compound; space group; system; method; remark; result
4H-silicon carbide; P6_3mc; vanadium atom occupying a Si lattice site complexed with a P atom occupying a C lattice site, 4H polytype, charge 0, spin 1, on the quasi-cubic site of C and the quasi-cubic site of Si, about C3v symmetry, nucleus: C with 4 Si at 1.93 to 1.94 Å and 1 V at 2.47 Å, 2.47 Å from the atom with the most spin; r2SCAN on HSE06 geometries; -; site spin magnetisation (Voronoi-cell integration) 0.029 electrons
m-hafnium oxide; -; O vacancy complexed with a Sr atom occupying a Hf lattice site, charge -1, spin 1/2, on the O site with 3 Hf at a mean 2.08 Å, about C1 symmetry, nucleus: Hf with 6 O at 1.98 to 2.24 Å, 3.56 Å from the atom with the most spin; hybrid DFT (HSE06); -; "site spin magnetisation (Voronoi-cell integration) 0.221 electrons; s-projected spin magnetization within the atom's PAW sphere 0.004 electrons; N_p↑ − N_p↓ in the atom's PAW sphere 0.007 electrons; integrated d spin density inside the atomic PAW sphere 0.099 electrons"
HfZrO4; Pc; W on Hf's site next to a vacancy of O, polar orthorhombic phase, Hf and Zr in alternate (001) planes, charge -1, spin 1/2, on the O site with 1 Hf and 2 Zr at a mean 2.11 Å, about C1 symmetry, nucleus: Zr with 6 O at 2.15 to 2.40 Å and 1 W at 2.81 Å, 2.81 Å from the atom with the most spin; r2SCAN on HSE06 geometries; "this charge is never the stable one; the ground state is unsure"; site spin magnetisation (Voronoi-cell integration) -0.028 electrons
silicon-I; -; substitutional Se atom complexed with a substitutional Au atom, charge +2, spin 1/2, about Cs symmetry, nucleus: Se with 3 Si at 2.43 Å and 1 Au at 2.71 Å, part of the defect, 4.18 Å from the atom with the most spin; DD-PBE0 on HSE06 geometries; -; site spin magnetisation (Voronoi-cell integration) 0.009 electrons